Simulation summary

An O atom (bonded to 1 In and 2 Ga; 3.42 Å from the defect) at interstitial H (charge +1; as a hydroxyl; nearest metals Ga at 2.4 Å, Ga at 2.5 Å, Ga at 2.7 Å, Ga at 2.7 Å and In at 3.5 Å) in non-crystalline In-Ga oxide of metal composition In:Ga = 1:5 was studied in DFT (r2SCAN) (remark: such values missed their lab check; a learned potential made the glass; includes a lasting rearrangement of the glass), where its ¹⁷O NMR quadrupolar coupling parameter C_Q equals 4.96 MHz and its EFG tensor asymmetry equals 0.41.